According to DFT (r2SCAN), Y4Ba3O9 (#167) has a shear modulus of 50 GPa and a Young's modulus E of 130 GPa.